Calculated properties

gas-phase conversion of WH2Br3 to WH3Br2 via protonolysis by H2 with release of HBr
functional: ωB97M-V//ωB97X-D3(BJ)
remark: this method missed its lab check on activation energies; strong spin-orbit coupling is left out
enthalpic barrier at 298 K from infinitely separated reactants along the doublet reaction path: 100.7 kJ mol⁻¹

vapor-phase conversion of Pt(PF3)3 into Pt(C2H5)I(PF3)3 via CH3CH2I oxidative addition
functional: PW6B95-D3(BJ)//ωB97X-D3(BJ)
remark: the same calculation in ωB97M-V missed its lab check on activation energies; backside and radical paths weren't searched
enthalpic barrier at 298 K from infinitely separated reactants along the singlet reaction path: 97.9 kJ mol⁻¹